{"formula": "gaseous BCl2(iPr-amd)", "case": "name: dichloro(N,N'-diisopropylacetamidinato)borane", "xc": "binary-encounter-Bethe (BEB) theory on Hartree-Fock orbitals with an ωB97M-V threshold", "remark": "not checked against measurements", "total electron-impact ionization cross section at 10 eV [Å²]": 0.265, "total electron-impact ionization cross section at 12 eV [Å²]": 0.892, "total electron-impact ionization cross section at 15 eV [Å²]": 3.37, "total electron-impact ionization cross section at 20 eV [Å²]": 10.0, "total electron-impact ionization cross section at 30 eV [Å²]": 20.2, "total electron-impact ionization cross section at 50 eV [Å²]": 29.1}
{"formula": "gaseous TaCl4(NiPr2)", "case": "name: tetrachloro(diisopropylamido)tantalum", "xc": "binary-encounter-Bethe (BEB) theory on G0W0 levels//ωB97X-D3(BJ)", "remark": "not checked against measurements", "total electron-impact ionization cross section at 10 eV [Å²]": 0.0609, "total electron-impact ionization cross section at 12 eV [Å²]": 0.960, "total electron-impact ionization cross section at 15 eV [Å²]": 5.13, "total electron-impact ionization cross section at 20 eV [Å²]": 14.0, "total electron-impact ionization cross section at 30 eV [Å²]": 26.3, "total electron-impact ionization cross section at 50 eV [Å²]": 36.0}
{"formula": "gaseous IrF(NH2)", "case": "name: amidofluoroiridium", "xc": "binary-encounter-Bethe (BEB) theory on G0W0 levels//ωB97X-D3(BJ)", "remark": "not checked against measurements; a ground state's spin is unsure", "total electron-impact ionization cross section at 10 eV [Å²]": 0.225, "total electron-impact ionization cross section at 12 eV [Å²]": 0.993, "total electron-impact ionization cross section at 15 eV [Å²]": 2.27, "total electron-impact ionization cross section at 20 eV [Å²]": 4.46, "total electron-impact ionization cross section at 30 eV [Å²]": 7.47, "total electron-impact ionization cross section at 50 eV [Å²]": 9.97}
{"formula": "gaseous MoOFCl", "case": "name: chlorofluorooxomolybdenum", "xc": "binary-encounter-Bethe (BEB) theory on G0W0 levels//ωB97X-D3(BJ)", "remark": "not checked against measurements", "total electron-impact ionization cross section at 10 eV [Å²]": 0.0112, "total electron-impact ionization cross section at 12 eV [Å²]": 0.203, "total electron-impact ionization cross section at 15 eV [Å²]": 1.12, "total electron-impact ionization cross section at 20 eV [Å²]": 3.41, "total electron-impact ionization cross section at 30 eV [Å²]": 6.62, "total electron-impact ionization cross section at 50 eV [Å²]": 9.45}
{"formula": "gaseous Mn(CF3)(CO)4", "case": "name: tetracarbonyl(trifluoromethyl)manganese", "xc": "binary-encounter-Bethe (BEB) theory on Hartree-Fock orbitals with an ωB97M-V threshold", "remark": "not checked against measurements", "total electron-impact ionization cross section at 10 eV [Å²]": 0.0955, "total electron-impact ionization cross section at 12 eV [Å²]": 0.282, "total electron-impact ionization cross section at 15 eV [Å²]": 0.820, "total electron-impact ionization cross section at 20 eV [Å²]": 2.33, "total electron-impact ionization cross section at 30 eV [Å²]": 7.43, "total electron-impact ionization cross section at 50 eV [Å²]": 13.2}
{"formula": "gaseous TeMe(SMe)", "case": "name: (methanethiolato)(methyl)tellurium", "xc": "binary-encounter-Bethe (BEB) theory on G0W0 levels//ωB97X-D3(BJ)", "remark": "not checked against measurements", "total electron-impact ionization cross section at 10 eV [Å²]": 0.892, "total electron-impact ionization cross section at 12 eV [Å²]": 2.23, "total electron-impact ionization cross section at 15 eV [Å²]": 4.49, "total electron-impact ionization cross section at 20 eV [Å²]": 8.37, "total electron-impact ionization cross section at 30 eV [Å²]": 13.2, "total electron-impact ionization cross section at 50 eV [Å²]": 16.2}
{"formula": "gaseous InCp3", "case": "name: tris(cyclopentadienyl)indium", "xc": "binary-encounter-Bethe (BEB) theory on Hartree-Fock orbitals with an ωB97M-V threshold", "remark": "not checked against measurements", "total electron-impact ionization cross section at 10 eV [Å²]": 1.76, "total electron-impact ionization cross section at 12 eV [Å²]": 4.14, "total electron-impact ionization cross section at 15 eV [Å²]": 7.52, "total electron-impact ionization cross section at 20 eV [Å²]": 14.7, "total electron-impact ionization cross section at 30 eV [Å²]": 25.6, "total electron-impact ionization cross section at 50 eV [Å²]": 34.8}
{"formula": "gaseous Se(OH)(OtBu)", "case": "name: (tert-butoxo)(hydroxo)selenium", "xc": "binary-encounter-Bethe (BEB) theory on G0W0 levels//ωB97X-D3(BJ)", "remark": "not checked against measurements", "total electron-impact ionization cross section at 10 eV [Å²]": 0.280, "total electron-impact ionization cross section at 12 eV [Å²]": 0.862, "total electron-impact ionization cross section at 15 eV [Å²]": 2.65, "total electron-impact ionization cross section at 20 eV [Å²]": 6.86, "total electron-impact ionization cross section at 30 eV [Å²]": 13.0, "total electron-impact ionization cross section at 50 eV [Å²]": 18.2}
{"formula": "gaseous InCl2(dmp)", "case": "name: dichloro(3-dimethylaminopropyl)indium", "xc": "binary-encounter-Bethe (BEB) theory on G0W0 levels//ωB97X-D3(BJ)", "remark": "not checked against measurements", "total electron-impact ionization cross section at 10 eV [Å²]": 0.0656, "total electron-impact ionization cross section at 12 eV [Å²]": 1.09, "total electron-impact ionization cross section at 15 eV [Å²]": 4.18, "total electron-impact ionization cross section at 20 eV [Å²]": 10.2, "total electron-impact ionization cross section at 30 eV [Å²]": 18.9, "total electron-impact ionization cross section at 50 eV [Å²]": 26.1}
{"formula": "gaseous Cu(thd)2", "case": "name: bis(2,2,6,6-tetramethyl-3,5-heptanedionato)copper", "xc": "binary-encounter-Bethe (BEB) theory on Hartree-Fock orbitals with an ωB97M-V threshold", "remark": "not checked against measurements", "total electron-impact ionization cross section at 10 eV [Å²]": 0.518, "total electron-impact ionization cross section at 12 eV [Å²]": 1.38, "total electron-impact ionization cross section at 15 eV [Å²]": 5.20, "total electron-impact ionization cross section at 20 eV [Å²]": 17.1, "total electron-impact ionization cross section at 30 eV [Å²]": 36.2, "total electron-impact ionization cross section at 50 eV [Å²]": 53.8}
{"formula": "gaseous ZnEt2(OMe2)", "case": "name: (dimethyl ether)diethylzinc", "xc": "binary-encounter-Bethe (BEB) theory on G0W0 levels//ωB97X-D3(BJ)", "remark": "not checked against measurements", "total electron-impact ionization cross section at 10 eV [Å²]": 0.368, "total electron-impact ionization cross section at 12 eV [Å²]": 1.09, "total electron-impact ionization cross section at 15 eV [Å²]": 3.42, "total electron-impact ionization cross section at 20 eV [Å²]": 8.35, "total electron-impact ionization cross section at 30 eV [Å²]": 15.8, "total electron-impact ionization cross section at 50 eV [Å²]": 22.1}
{"formula": "gaseous SeCl3", "case": "name: selenium trichloride", "xc": "binary-encounter-Bethe (BEB) theory on G0W0 levels//ωB97X-D3(BJ)", "remark": "not checked against measurements", "total electron-impact ionization cross section at 10 eV [Å²]": 0.0287, "total electron-impact ionization cross section at 12 eV [Å²]": 0.381, "total electron-impact ionization cross section at 15 eV [Å²]": 2.37, "total electron-impact ionization cross section at 20 eV [Å²]": 6.03, "total electron-impact ionization cross section at 30 eV [Å²]": 10.7, "total electron-impact ionization cross section at 50 eV [Å²]": 14.2}